Calculated properties

formula; symmetry; theory; compression modulus [GPa]
cubic Sn₃LaP₄; Pm-3m, No. 221; DFT (PBEsol); 75
tetragonal Al₂PtMo₅; P-4m2, No. 115; DFT (PBEsol); 232
InAl4As4Sb; I-4m2; DFT (PBEsol); 64
tetragonal AgSr₂Ba₂; P4/mmm, No. 123; PET-OMat-S (machine-learned potential); 14